Computed values

orthorhombic PdP2S6 (space group Pmna); r2SCAN; enthalpy of formation -0.27 eV per atom
orthorhombic La2Cu3Ge (space group Pmm2); PBEsol; enthalpy of formation -0.37 eV per atom
tetragonal LuScCu2O2S2 (space group P4mm); r2SCAN; enthalpy of formation -2.15 eV per atom
monoclinic InGa3As3N (space group Pm); PET-OMAD-S (machine-learned potential); enthalpy of formation -0.22 eV per atom
Mg5SSeTe3 (space group R3m); r2SCAN; enthalpy of formation -1.21 eV per atom
tetragonal Pb2SnSiAs4 (space group I-4); PET-OMAD-S (machine-learned potential); enthalpy of formation 0.09 eV per atom
rhombohedral NaOsF6 (space group R-3m); r2SCAN+D3(BJ); enthalpy of formation -2.30 eV per atom
hexagonal BaPdGa (space group P-6m2); WC; enthalpy of formation -0.59 eV per atom